CsLiRbSb in P21/m was studied in PET-MAD-S 1.6+D3(BJ) (machine-learned potential), where its volume equals 39.9 Å^3/atom.